DFT results

Task: estimate the DFT-PBEsol result for Al₅AsTe₃Se (Imm2, orthorhombic) (remark: doubtful: the cell and its end members may not have kept one structure).
Answer: E_mix (ref. Al₅AsSe₄ and Al₅AsTe₄, both Immm) 13.22 meV atom⁻¹